- BaIr4In6 (space group I-42m), (001) surface, 9.9 Å film: PBEsol electronic density of states near the Fermi level (within about 0.2 eV) 0.699 states/eV per atom
- (001)-oriented monoclinic CrRh2Te4 surface (space group C2/m, monoclinic), thickness t = 5.9 Å: PBEsol electronic density of states near the Fermi level (within about 0.2 eV) 0.726 states/eV per atom, spin polarisation near the Fermi level -3.00 %, maximum atom-resolved spin moment 2.361 Bohr magnetons
- (110)-oriented tetragonal Zr2AuAg surface (space group P4mm, tetragonal), thickness t = 7.4 Å: HSE06 electronic density of states near the Fermi level (within about 0.2 eV) 0.556 states/eV per atom
- (101)-oriented tetragonal Sc3Ru2Al surface (space group P4/mmm, tetragonal), thickness t = 12.3 Å: PBEsol electronic density of states near the Fermi level (within about 0.2 eV) 0.693 states/eV per atom
- (10-10)-oriented hexagonal La3Pt2NiIn3 surface (space group P-62m, hexagonal), thickness t = 19.7 Å: PBEsol electronic density of states near the Fermi level (within about 0.2 eV) 0.820 states/eV per atom
- CaSn2, (10-10) film, about 12 Å thick, with Ga for the outermost Sn: PBEsol+D3(BJ) (remark: doubtful) electronic density of states near the Fermi level (within about 0.2 eV) 0.375 states/eV per atom
- LaIn, (110) film, ≈14 Å thick, In → Ag substitution at the outermost In sites: AM05 electronic density of states near the Fermi level (within about 0.2 eV) 0.736 states/eV per atom
- (100)-oriented monoclinic V5Ru2 surface (space group C2/m, monoclinic), thickness t = 9.3 Å: BEEF-vdW electronic density of states near the Fermi level (within about 0.2 eV) 1.107 states/eV per atom